With rVV10, we obtain for rhombohedral Ga2As2STe5 (space group R3m, #160) (remark: without LO-TO splitting) a highest Γ-point phonon frequency of 221 1/cm.
With r2SCAN, we obtain for Ti4PAsBiSb (space group P2/m) (remark: without LO-TO splitting) a highest Γ-point phonon frequency of 436 1/cm.
Calculations on orthorhombic Mg3K2SiP4 (space group C222, #21) with r2SCAN (remark: without LO-TO splitting) yield a highest Γ-point phonon frequency of 434 1/cm.
With PET-OMAD-S (machine-learned potential), we obtain for cubic InNiBi intermetallic (space group F-43m, #216) (remark: without LO-TO splitting) a highest Γ-point phonon frequency of 149 1/cm.
With r2SCAN, we obtain for tetragonal Ba2Ga intermetallic (space group I4/mmm, #139) (remark: without LO-TO splitting) a highest Γ-point phonon frequency of 106 1/cm.
Calculations on hexagonal silver aluminum boride Ag3AlB8 (space group P6/mmm, #191) with MACE-MPA-0 (machine-learned potential) (remark: without LO-TO splitting) yield a highest Γ-point phonon frequency of 620 1/cm.
Calculations on AgPbInS3 (space group Cm) with r2SCAN (remark: without LO-TO splitting) yield a highest Γ-point phonon frequency of 305 1/cm.
With PBEsol, we obtain for monoclinic copper hafnium sulfide Cu2HfS3 (space group P21/m, #11) (remark: without LO-TO splitting) a highest Γ-point phonon frequency of 405 1/cm.
With EAM (force field), we obtain for trigonal Ti3MoCu2 intermetallic (space group P-3m1, #164) (remark: without LO-TO splitting) a highest Γ-point phonon frequency of 273 1/cm.
Calculations on rhombohedral cadmium magnesium zinc selenide Cd2Mg2ZnSe5 (space group R3m, #160) with PET-MAD-S 1.6 (machine-learned potential) (remark: without LO-TO splitting) yield a highest Γ-point phonon frequency of 325 1/cm.
Calculations on Na2Li2SrP2 (space group R-3m) with PBEsol (remark: without LO-TO splitting) yield a highest Γ-point phonon frequency of 385 1/cm.
With PBEsol+D3, we obtain for Ba2HgP2 (space group I4/mmm) (remark: without LO-TO splitting) a highest Γ-point phonon frequency of 340 1/cm.